crystal	system	functional	remark	result
a-In-Ga-O (cation ratio In:Ga = 1:1)	O atom (bonded to 2 In and 1 Ga; 3.35 Å from the defect) at an O vacancy (charge 0; the missing O was bonded to 1 In and 2 Ga; nearest metals In at 1.5 Å, Ga at 1.8 Å, Ga at 2.5 Å, Ga at 3.0 Å and Ga at 3.6 Å)	HSE06 on r²SCAN geometries	such values missed their lab check; a learned potential made the glass	NQCC C_Q for ¹⁷O 4.40 MHz
a-Ga-Zn-O (cation ratio Ga:Zn = 1:5)	O atom (bonded to 4 Zn; 3.69 Å from the defect) at an O vacancy with one H 2.6 Å away (charge -1; as H on metal; the missing O was bonded to 1 Ga and 2 Zn; the metals nearest to the vacant site are Zn at 1.4 Å, Zn at 1.5 Å, Zn at 1.8 Å, Ga at 2.5 Å and Zn at 2.9 Å)	HSE06 on r²SCAN geometries	such values missed their lab check; a learned potential made the glass; it may ionize in a larger cell; metals trap two of the electrons, and in HSE06 such forms are almost never as stable as charge +1	NQCC C_Q for ¹⁷O 2.18 MHz
a-In-Zn-O (cation ratio In:Zn = 2:1)	O atom (bonded to 4 In; 3.10 Å from the defect) at an O vacancy (charge +2; the missing O was bonded to 2 In and 2 Zn; nearest metals Zn at 2.0 Å, In at 2.2 Å, Zn at 2.3 Å, In at 2.4 Å and In at 3.6 Å)	LAK on r²SCAN geometries	such values missed their lab check; a learned potential made the glass; includes a lasting rearrangement of the glass	NQCC C_Q for ¹⁷O 3.73 MHz
a-In-Zn-O (cation ratio In:Zn = 1:2)	O atom (bonded to 1 In and 3 Zn at 1.96 to 2.11 Å), pristine, quenched model 4	r2SCAN	such values missed their lab check; a learned potential made the glass	NQCC C_Q for ¹⁷O 2.11 MHz; asymmetry parameter of the nuclear quadrupole interaction 0.62
amorphous Ga-Zn oxide (Ga:Zn = 2:1)	O atom (bonded to 1 Ga and 2 Zn; 3.22 Å from the defect) at an O vacancy (charge +2; the missing O was bonded to 2 Ga and 1 Zn; nearest metals Zn at 2.2 Å, Ga at 2.7 Å, Ga at 3.3 Å, Ga at 3.5 Å and Zn at 3.5 Å)	r2SCAN	such values missed their lab check; a learned potential made the glass	NQCC C_Q for ¹⁷O 5.70 MHz; asymmetry parameter of the nuclear quadrupole interaction 0.45
amorphous InGaZnO_x (In/Ga/Zn molar ratio 3/1/1)	O atom (bonded to 3 In and 1 Ga; 3.65 Å from the defect) at an O vacancy (charge 0; the missing O was bonded to 2 In and 2 Zn; nearest metals Zn at 1.5 Å, In at 1.9 Å, In at 2.3 Å, Zn at 2.3 Å and Zn at 3.5 Å)	HSE06 on r²SCAN geometries	such values missed their lab check; a learned potential made the glass; it may ionize in a larger cell	NQCC C_Q for ¹⁷O -3.93 MHz
amorphous In-Ga-Zn oxide (In:Ga:Zn = 1:4:1)	O atom (bonded to 1 In and 2 Ga; 3.38 Å from the defect) at interstitial H (charge -1; as a hydroxyl; nearest metals Ga at 2.4 Å, Ga at 2.4 Å, Ga at 2.5 Å, In at 2.6 Å and Ga at 2.8 Å)	LAK on r²SCAN geometries	such values missed their lab check; a learned potential made the glass; metals trap two of the electrons, and in HSE06 such forms are almost never as stable as charge +1; includes a lasting rearrangement of the glass	NQCC C_Q for ¹⁷O 5.15 MHz
amorphous InGaZnO_x (In/Ga/Zn molar ratio 1/1/2)	O atom (bonded to 1 In, 2 Ga and 1 Zn; 3.21 Å from the defect) at an O vacancy (charge 0; the missing O was bonded to 1 In and 2 Zn; nearest metals Zn at 1.6 Å, Zn at 1.6 Å, In at 2.1 Å, Zn at 2.8 Å and In at 3.0 Å)	LAK on r²SCAN geometries	such values missed their lab check; a learned potential made the glass	NQCC C_Q for ¹⁷O 1.94 MHz
amorphous InGaZnO_x (In/Ga/Zn molar ratio 3/2/1)	O atom (bonded to 2 In and 2 Ga; 3.62 Å from the defect) at an O vacancy (charge +2; the missing O was bonded to 3 In and 1 Zn; nearest metals In at 2.3 Å, In at 2.3 Å, Zn at 2.5 Å, In at 2.5 Å and Ga at 3.4 Å)	LAK on r²SCAN geometries	such values missed their lab check; a learned potential made the glass; includes a lasting rearrangement of the glass	NQCC C_Q for ¹⁷O -1.56 MHz
a-In-Ga-O (cation ratio In:Ga = 1:2)	O atom (bonded to 2 In and 1 Ga; 3.69 Å from the defect) at interstitial H (charge +1; as a hydroxyl; nearest metals Ga at 2.6 Å, Ga at 2.6 Å, Ga at 2.7 Å, Ga at 3.1 Å and In at 3.3 Å)	r2SCAN	such values missed their lab check; a learned potential made the glass; includes a lasting rearrangement of the glass	NQCC C_Q for ¹⁷O 6.29 MHz; asymmetry parameter of the nuclear quadrupole interaction 0.24
a-In-Zn-O (cation ratio In:Zn = 1:1)	O atom (bonded to 1 In and 3 Zn; 3.39 Å from the defect) at interstitial H (charge +1; as a hydroxyl; nearest metals In at 2.6 Å, Zn at 2.6 Å, In at 2.6 Å, In at 2.7 Å and In at 3.2 Å)	LAK on r²SCAN geometries	such values missed their lab check; a learned potential made the glass; the sign means little, as η is near 1	NQCC C_Q for ¹⁷O -2.24 MHz
a-In-Ga-O (cation ratio In:Ga = 1:5)	O atom (bonded to 3 Ga at 1.82 to 2.08 Å), pristine, quenched model 6	HSE06 on r²SCAN geometries	such values missed their lab check; a learned potential made the glass	NQCC C_Q for ¹⁷O 6.56 MHz
a-Ga-Zn-O (cation ratio Ga:Zn = 1:1)	O atom (bonded to 1 Ga and 2 Zn; 3.16 Å from the defect) at interstitial H (charge -1; as H on metal; nearest metals Zn at 1.6 Å, Zn at 1.8 Å, Ga at 2.9 Å, Zn at 3.2 Å and Zn at 3.3 Å)	r2SCAN	such values missed their lab check; a learned potential made the glass; usually not the lowest form at this charge	NQCC C_Q for ¹⁷O 4.71 MHz; asymmetry parameter of the nuclear quadrupole interaction 0.41
amorphous InGaZnO_x (In/Ga/Zn molar ratio 2/1/1)	O atom (bonded to 4 In; 2.86 Å from the defect) at an O vacancy holding two H (charge 0; as two H on metals; the missing O was bonded to 1 In, 2 Ga and 1 Zn; nearest metals Ga at 1.7 Å, Zn at 1.8 Å, In at 2.2 Å, Ga at 3.1 Å and In at 3.7 Å)	HSE06 on r²SCAN geometries	such values missed their lab check; a learned potential made the glass	NQCC C_Q for ¹⁷O -3.44 MHz
a-In-Ga-O (cation ratio In:Ga = 3:1)	O atom (bonded to 4 In at 2.10 to 2.25 Å), pristine, quenched model 5	r2SCAN	such values missed their lab check; a learned potential made the glass	NQCC C_Q for ¹⁷O -2.26 MHz; asymmetry parameter of the nuclear quadrupole interaction 0.74
glassy InGaZnO4	O atom (bonded to 1 In, 1 Ga and 1 Zn; 3.09 Å from the defect) at an O vacancy holding one H (charge -1; as H on metal; the missing O was bonded to 2 Ga and 1 Zn; nearest metals Ga at 1.4 Å, Zn at 1.9 Å, Ga at 2.3 Å, Ga at 3.0 Å and Zn at 3.4 Å)	r2SCAN	such values missed their lab check; a learned potential made the glass; it may ionize in a larger cell; metals trap two of the electrons, and in HSE06 such forms are almost never as stable as charge +1	NQCC C_Q for ¹⁷O 3.92 MHz; asymmetry parameter of the nuclear quadrupole interaction 0.41
amorphous In-Zn oxide (In:Zn = 5:1)	O atom (bonded to 3 In and 1 Zn; 2.99 Å from the defect) at an O vacancy (charge +2; the missing O was bonded to 3 In; nearest metals In at 2.3 Å, In at 2.5 Å, In at 3.0 Å, In at 3.6 Å and In at 3.7 Å)	HSE06 on r²SCAN geometries	such values missed their lab check; a learned potential made the glass; includes a lasting rearrangement of the glass; the sign means little, as η is near 1	NQCC C_Q for ¹⁷O 3.02 MHz
amorphous In-Ga-Zn oxide (In:Ga:Zn = 1:3:6)	O atom (bonded to 1 In, 1 Ga and 2 Zn; 2.90 Å from the defect) at an O vacancy holding two H (charge 0; as two H on metals; the missing O was bonded to 1 Ga and 3 Zn; nearest metals Ga at 1.6 Å, Zn at 2.1 Å, Zn at 2.2 Å, Zn at 2.7 Å and Zn at 3.4 Å)	r2SCAN	such values missed their lab check; a learned potential made the glass	NQCC C_Q for ¹⁷O -2.90 MHz; asymmetry parameter of the nuclear quadrupole interaction 0.40
a-Ga-Zn-O (cation ratio Ga:Zn = 5:1)	O atom (bonded to 4 Ga; 3.78 Å from the defect) at an O vacancy with one H 2.4 Å away (charge -1; as H on metal; the missing O was bonded to 3 Ga; the metals nearest to the vacant site are Ga at 1.5 Å, Ga at 1.7 Å, Ga at 2.1 Å, Ga at 3.1 Å and Zn at 3.4 Å)	LAK on r²SCAN geometries	such values missed their lab check; a learned potential made the glass; metals trap two of the electrons	NQCC C_Q for ¹⁷O -1.45 MHz
amorphous In-Ga-Zn oxide (In:Ga:Zn = 1:2:1)	O atom (bonded to 1 In, 1 Ga and 1 Zn; 2.72 Å from the defect) at interstitial H (charge -1; as H on metal; nearest metals Ga at 1.6 Å, Zn at 2.2 Å, Zn at 2.6 Å, Ga at 3.1 Å and Ga at 3.2 Å)	HSE06 on r²SCAN geometries	such values missed their lab check; a learned potential made the glass; usually not the lowest form at this charge; includes a lasting rearrangement of the glass	NQCC C_Q for ¹⁷O 5.65 MHz
a-In-Zn-O (cation ratio In:Zn = 1:5)	O atom (bonded to 1 In and 3 Zn; 3.44 Å from the defect) at an O vacancy with one H 2.7 Å away (charge -1; as H on metal; the missing O was bonded to 4 Zn; the metals nearest to the vacant site are Zn at 1.6 Å, Zn at 1.7 Å, Zn at 1.7 Å, Zn at 2.8 Å and Zn at 3.1 Å)	HSE06 on r²SCAN geometries	such values missed their lab check; a learned potential made the glass; metals trap two of the electrons, and in HSE06 such forms are almost never as stable as charge +1	NQCC C_Q for ¹⁷O 1.95 MHz
amorphous InGaZnO_x (In/Ga/Zn molar ratio 1/3/2)	O atom (bonded to 2 Ga and 1 Zn; 2.92 Å from the defect) at interstitial H (charge +1; as a hydroxyl; nearest metals Ga at 2.4 Å, Zn at 2.6 Å, Ga at 2.7 Å, Ga at 2.9 Å and Zn at 3.0 Å)	r2SCAN	such values missed their lab check; a learned potential made the glass	NQCC C_Q for ¹⁷O 5.35 MHz; asymmetry parameter of the nuclear quadrupole interaction 0.54
amorphous InGaZnO_x (In/Ga/Zn molar ratio 5/1/6)	O atom (bonded to 4 In; 2.61 Å from the defect) at an O vacancy holding one H (charge -1; as H on metal; the missing O was bonded to 4 In; nearest metals In at 1.5 Å, In at 2.1 Å, In at 2.2 Å, In at 2.5 Å and Zn at 3.7 Å)	LAK on r²SCAN geometries	such values missed their lab check; a learned potential made the glass; it may ionize in a larger cell; metals trap two of the electrons, and in HSE06 such forms are almost never as stable as charge +1	NQCC C_Q for ¹⁷O 2.29 MHz
amorphous In-Ga oxide (In:Ga = 2:1)	O atom (bonded to 4 In at 2.10 to 2.38 Å), defect-free, quenched sample 7	r2SCAN	such values missed their lab check; a learned potential made the glass	NQCC C_Q for ¹⁷O -2.96 MHz; asymmetry parameter of the nuclear quadrupole interaction 0.48